{"compound": "Ag2PbBr4", "space_group": "C2/m", "system": "Cl substituting for Br (2-fold site), 1 in 16", "method": "revTPSS", "computed largest eigenvalue gap in the neighborhood of the Fermi level [eV]": 2.528, "computed electronic gap between occupied and empty levels [eV]": 2.528}